DFT results

According to HSE06+D3(BJ)-ATM, ordered In0.25Sc0.75N [P-6m2, hexagonal] (shear strain of +2.25% between the [11-20] and [0001] directions) has a computed smallest direct gap of 2.174 eV. According to r2SCAN+rVV10, BaSr2Ge3O9 [P4/mmm, tetragonal] (remark: doubtful: it includes the strain energy of another functional's geometry) has a formation energy per atom of -2.53 eV/atom. According to GW (G₀W₀@PBE), HfSiO4 [Cmmm] has a computed electronic band gap of 3.77 eV. When HfSiO4 (amorphous) is measured, the band gap is 6.0 eV. At the DFT (LDA) level, In3Ag5O4 [C2/m, monoclinic] (pressurized to 3 GPa) shows a V/N of 17.2 Å^3/atom. At the SevenNet-0 (machine-learned potential) level, MnZrO3 [R-3, rhombohedral] shows a V/N of 12.8 Å^3/atom. According to RPBE, Mn2P2O7 [P21/c, monoclinic] ((001) in-plane biaxial strain of -1.6%) (remark: not the ground state) has a magnetization M of 0.91 Bohr magnetons per atom. According to PET-OMAD-S (machine-learned potential), rock salt PbS has a formation energy per atom of -0.55 eV/atom. In experiments on it, the formation enthalpy is -0.5203 eV/atom (298 K). At the DFT-PBEsol level, pyrochlore Lu2Ti2O7 [Fd-3m, cubic] ((001) in-plane biaxial strain of -1%) shows an energy difference ΔE with respect to the unstrained lattice of 3.158 meV atom⁻¹ and an average of the two in-plane principal stresses (tension taken as positive) of -4.315 GPa.